An O atom (bonded to 1 In and 2 Ga; 3.45 Å from the defect) at an O vacancy (charge +2; the missing O was bonded to 1 In, 1 Ga and 1 Zn; nearest metals In at 2.4 Å, Zn at 2.5 Å, Ga at 3.0 Å, Ga at 3.4 Å and Zn at 3.8 Å) in low-density amorphous InGaZnO4 (4.75 g/cm³) was studied in r2SCAN (remark: such values missed their lab check; a learned potential made the glass; includes a lasting rearrangement of the glass), where its electric quadrupole coupling constant C_Q of the O-17 nucleus equals 5.18 MHz and its asymmetry ηQ of the quadrupole coupling tensor equals 0.79.